monoclinic HfO2, Hf-site Co, charge -2, spin 3/2, about C1 symmetry, nucleus: Hf with 7 O at 1.97 to 2.29 Å, 3.84 Å from the atom with the most spin by DD-PBE0 on HSE06 geometries → Voronoi spin population of the atom 0.004 electrons
α-quartz SiO2 (space group P3221), Sn on Si's site next to a vacancy of O, charge +1, spin 1/2, about C1 symmetry, nucleus: Si with 4 O at 1.60 to 1.62 Å, 3.31 Å from the atom with the most spin by DD-PBE0 on HSE06 geometries (remark: this charge is never the stable one) → Voronoi spin population of the atom 0.006 electrons